Calculated properties

PBEsol on HSE06 geometries gives the complex formed by a N-on-O substitution and a Ti-on-Zr substitution (N<sub>O</sub>–Ti<sub>Zr</sub>) in monoclinic zirconia (charge 0, spin 1/2, on the O site with 3 Zr at a mean 2.09 Å, about C1 symmetry, nucleus: Zr with 6 O at 2.03 to 2.28 Å and 1 N at 2.24 Å, 2.24 Å from the atom with the most spin) (remark: hardly checked against measurements for such a metal; this charge is never the stable one; the isotropic part is numerically unsure by about 3 MHz; the isotropic part lacks core polarization) an isotropic component of the ⁹¹Zr hyperfine tensor of 6.34 MHz. PBEsol on HSE06 geometries gives the complex formed by a Sc-on-Hf substitution and an O monovacancy (Sc<sub>Hf</sub>–V<sub>O</sub>) in ordered Hf<sub>0.5</sub>Zr<sub>0.5</sub>O<sub>2</sub> (No. 7) (polar orthorhombic phase, Hf and Zr in alternate (001) planes, charge +2, spin 1/2, on the O site with 2 Hf and 1 Zr at a mean 2.11 Å, about C1 symmetry, nucleus: Zr with 7 O at 2.09 to 2.22 Å, 2.17 Å from the atom with the most spin) (remark: the isotropic part is numerically unsure by about 3 MHz; the isotropic part lacks core polarization) an isotropic component of the ⁹¹Zr hyperfine tensor of 8.79 MHz.